r2SCAN+rVV10 predicts that YSb3S6 (P2_1/m) has a calculated Eg of 1.1 eV.
HSE06 hybrid DFT predicts that BaAu6Si2 (P4/mmm) has a calculated Eg of 0.0 eV.
HSE06 hybrid DFT predicts that YbYS3 (Cmcm) has a calculated Eg of 1.6 eV.
HSE06 hybrid DFT predicts that chalcopyrite MgSiN2 has a calculated Eg of 4.7 eV. Experiment gives MgSiN2 (Pna21) a band gap of 5.6 eV (X-ray emission and absorption).
HSE06 hybrid DFT gives GdPtSb (F-43m) a calculated Eg of 0.8 eV.
HSE06 hybrid DFT gives RbMgPO4 (Pna21) a calculated Eg of 6.3 eV.
HSE06 hybrid DFT predicts that TiRuRhIr (Pmmm) has a calculated Eg of 0.0 eV.
HSE06 hybrid DFT gives Na2Pb3Cl8 (C2/m) a calculated Eg of 4.4 eV.
HSE06 hybrid DFT predicts that C13H12ClNO3S (P-1) has a calculated Eg of 4.2 eV.
r2SCAN+rVV10 gives Cs2CuBrCl6 (I4/mmm) a calculated Eg of 0.7 eV.
r2SCAN+U predicts that Sr2MnScO6 (Fm-3m) has a calculated Eg of 0.0 eV.
r2SCAN meta-GGA predicts that Ag5CuSe4 (Immm) has a calculated Eg of 0.0 eV.